Simulation summary

[DFT (r2SCAN)] HfTiNi2W2 [Imm2, No. 44]: mean interatomic distance between tungsten and its 6 nearest neighbouring atoms = 2.536 Å